Calculated properties

cobalt monosilicide (CoSi) (P2_13, cubic), free-standing (100) slab, 1.75 nm thick,, 32 atomic layers, Co/Si termination on both surfaces, each cut 0.87 Å above the next Co/Si layer, ordered O adlayer on the top surface at 5.2 atoms/nm², T = 300 K, transport along the lower-conductance in-plane <100> direction by PBEsol on rescaled r²SCAN geometries (remark: not checked against measurements; for the clean film: functionals differ widely on its moments) → ballistic conductance ratio G/G_clean (same crystallographic direction) 1.06